In the lab, undoped SiO2 (quartz, P3121) shows a band gap of 9.0 eV (approximate). GW (G₀W₀@r²SCAN) gives sodium at the silicon position in quartz (SiO₂) (space group P3₂21) (x_Na = 11.1%) (remark: doubtful: the cells may differ in a second way, such as a distortion that only some of them made, so their differences needn't come from the stated change) a theoretical largest energy gap near the Fermi level of 4.331 eV and a theoretical gap between the highest occupied and lowest unoccupied levels of 4.331 eV.
DFT (PBEsol) predicts that Ir₃Pd₅ (space group Cmmm) has a density of electronic states g(E) within roughly 0.4 eV on either side of the Fermi level of 1.331 states/eV per atom.
hybrid DFT (HSE06) gives rubidium at the barium position in BaSi₂ (space group P6/mmm) (1 out of 12) a density of electronic states g(E) within roughly 0.4 eV on either side of the Fermi level of 0.435 states/eV per atom.
r²SCAN+rVV10 gives Ge₄Se₃Te (space group Pm) an a of 4.586 Å, a b lattice parameter of 3.889 Å and a c-axis lattice parameter of 11.15 Å.
DFT (PBEsol) predicts that a neutral missing zinc atom (site 5 of 7) in CdZn₇S₆Se₂ (space group P1) (32-site supercell) (remark: doubtful: the moment doesn't fit the electron count, so bands are partly filled on this k-mesh) has a total magnetic moment per cell of 0.584 μ_B and a maximum local spin moment of 0.136 μ_B.
HSE12s gives a (110)-oriented surface of Mg₃Pd₃Ga₂ (space group Cmcm) (7.7 Å thick) a density of electronic states g(E) within roughly 0.2 eV on either side of the Fermi level of 0.340 states/eV per atom.
hybrid DFT (HSE06) predicts that the (110) surface of Pb4CdS5 (space group I4) (6.5 Å film) has a theoretical band-gap energy of 2.49 eV.
TM predicts that neutral tantalum on the tungsten site in Ta₅W (space group Cmmm) (24-site supercell) has a density of electronic states g(E) within roughly 0.4 eV on either side of the Fermi level of 1.161 states/eV per atom.
SCAN+rVV10 gives a (100)-oriented surface of Rb₂AgNbSe₄ (space group Fddd) (7.5 Å thick) a work function of 3.90 eV.
SevenNet-0 (machine-learned potential) gives a neutral missing aluminum atom in Cs₂NaAlF₆ (space group Fm-3m) (40-atom cell, μi = μi(pure element)) an E_f of 15.18 eV.
DFT (r2SCAN) predicts that a neutral missing copper atom in Sc₅Cu₂ (space group C2/c) (28-site supercell) has a density of electronic states g(E) within roughly 0.4 eV on either side of the Fermi level of 0.980 states/eV per atom.
r²SCAN+rVV10 predicts that cadmium at the gold position in Cs₅AuAs₂ (space group R-3m) (1 out of 4) (remark: doubtful) has a ΔE_sub of 1.21 eV.
Experimentally, undoped ZnMoO4 (wolframite, P2/c) has a band gap of 3.22 eV. WC gives Sn substituting for Zn in ZnMoO4 (space group P2/c) (1 in 4) a theoretical largest energy gap near the Fermi level of 2.116 eV and a theoretical gap between the highest occupied and lowest unoccupied levels of 0.000 eV.
hybrid DFT (HSE06) gives a neutral W interstitial in HfWC (space group P31m) (27-atom cell) a density of electronic states g(E) within roughly 0.4 eV on either side of the Fermi level of 0.338 states/eV per atom.
HSE03 predicts that a film with its surfaces parallel to the (10-10) planes of MgIn₂As₂ (ca. 10 Å thick, in the ordered crystal's own setting) (remark: doubtful) has a density of electronic states g(E) within roughly 0.2 eV on either side of the Fermi level of 0.530 states/eV per atom.
PET-OMat-S+D3(BJ) (machine-learned potential) gives ThP2S6 (space group P42/m) an average volume per atom of 25.3 Å3/atom.
PBEsol+D3(BJ)-ATM gives a (010)-oriented surface of KNa₂P (space group Pmmn) (12.8 Å thick) an E_surf of 0.56 J/m^2.
GAM gives Hf₅Ta₂C₇ (space group C2/m) a density of electronic states g(E) within roughly 0.4 eV on either side of the Fermi level of 0.229 states/eV per atom.
DFT (LDA) predicts that Sn substituting for Ga in GaAl2P3 (space group P31m) (1 in 6) (remark: doubtful: it includes the strain energy of another functional's geometry) has a ΔE_sub of 1.53 eV.
vdW-DF predicts that YNbSe₄ (space group I4₁/a) has an electron effective mass of 1.04 m_e.
HISS gives InAl4N5 (space group I-4) an electron effective mass of 0.32 m_e.
vdW-DF2 predicts that rhenium at the zinc position in ilmenite-type ZnGeO₃ (space group R-3) (1 out of 8) (remark: doubtful: the moment doesn't fit the electron count, so bands are partly filled on this k-mesh) has a total magnetic moment per cell of 1.317 μ_B and a maximum local spin moment of 1.144 μ_B.
DFT (r2SCAN) predicts that neutral aluminum on the gallium site (site 1 of 2) in Ga₃AlN₄ (space group I-42m) (32-atom cell, μi = μi(pure element)) has an E_f of -1.98 eV.
hybrid DFT (HSE06) gives Sr2Rh3PdGe4 (space group P-4m2) a density of electronic states g(E) within roughly 0.4 eV on either side of the Fermi level of 0.510 states/eV per atom.